Task: estimate the r2SCAN result for UCu4Ba2Se6 in P2_1/c, #14.
Answer: average net Bader charge per Ba atom 1.47 e, average net Bader charge per Cu atom 0.33 e, average net Bader charge per U atom 1.89 e and average net Bader charge per Se atom -1.03 e

Q: What does r²SCAN+rVV10 give for GaCe3Br3 in Pm-3m, #221?
A: The electronic DOS at the Fermi energy is 0.54 per eV per atom.

Q: What does r2SCAN give for InZn2AsO6 in C2/c, #15?
A: The m*_h (6° off [10−1]) is 2.7 m₀, the m_h* (∥ b) is 3.7 m₀ and the m_h* (22° from c*) is 5.2 m₀.

Q: What does r2SCAN give for AuNb2Ta in Cmmm, #65?
A: The formation energy per atom is -0.12 eV per atom.

Q: What does r²SCAN+U+rVV10 give for Cu2Rb2Cl5 in Ima2, #46?
A: The plasma frequency is 1.61 eV, the root-mean-square Fermi velocity is 3.15 ×10⁵ m/s, the λ × ρ_0 is 88.3 ×10⁻¹⁶ Ω m², the min. plasma freq. is 0.11 eV, the ħω_p (max) is 1.97 eV and the resistivity–mean free path product along the best axis is 47.5 ×10⁻¹⁶ Ω m².

Task: estimate the r²SCAN+rVV10 result for C6H5N3 in P2_1/m, #11.
Answer: m_e* (2° from [100]) 2.9 m₀, effective electron mass in the b direction 16 m₀ and electron effective mass at 2° from c* 32 m₀

Q: What does r2SCAN give for BaRhP2O8 in C2/m, #12?
A: The plasma frequency is 1.03 eV, the root-mean-square Fermi velocity is 1.58 ×10⁵ m/s, the λ × ρ_0 is 79.0 ×10⁻¹⁶ Ω m², the min. plasma freq. is 0.40 eV, the ħω_p (max) is 1.41 eV and the resistivity–mean free path product along the best axis is 41.7 ×10⁻¹⁶ Ω m².

Q: What does r²SCAN+U+rVV10 give for FeH2C8O8F12 in P-1, #2?
A: The Fe 3d orbital occupancy per atom is 6.1, the centroid of the occupied Fe 3d PDOS (E_VBM = 0) is -3.27 eV, the H 1s orbital occupancy per atom is 0.4, the centroid of the occupied H 1s PDOS (E_VBM = 0) is -9.76 eV, the C 2p orbital occupancy per atom is 1.5 and the centroid of the occupied C 2p PDOS (E_VBM = 0) is -8.44 eV.